Simulation summary

formula & space group & case & method & remark & result \\
\hline
orthorhombic Al$_{2}$CoCu & #67 & under biaxial strain of +1.5% in the (001) plane & EAM (force field) & doubtful: it relaxed to a cell whose proportions differ from the given one's by over 8% & E$_{strained}$ − E$_{unstrained}$ 3.156 meV/atom; average in-plane stress (σ$_{xx}$ + σ$_{yy}$)/2 (tensile > 0) 2.421 GPa \\
M'-type yttrium tantalate & - & under biaxial strain of +0.5% in the (100) plane & AM05 & - & E$_{strained}$ − E$_{unstrained}$ 0.520 meV/atom; average in-plane stress (σ$_{xx}$ + σ$_{yy}$)/2 (tensile > 0) 1.350 GPa \\
triclinic ordered Si$_{0.5}$Ge$_{1.5}$N$_{2}$O & #1 & under uniaxial strain of -0.8% in the [010] direction & MACE-MPA-0+D3(BJ) (machine-learned potential) & - & E$_{strained}$ − E$_{unstrained}$ 0.352 meV/atom; uniaxial stress σ (positive in tension) -1.089 GPa \\
monoclinic ordered In$_{0.5}$Al$_{0.25}$Ga$_{0.25}$N & #8 & under biaxial strain of +1% in the (100) plane & GFN1-xTB (tight binding) & - & E$_{strained}$ − E$_{unstrained}$ 1.493 meV/atom; average in-plane stress (σ$_{xx}$ + σ$_{yy}$)/2 (tensile > 0) 1.589 GPa \\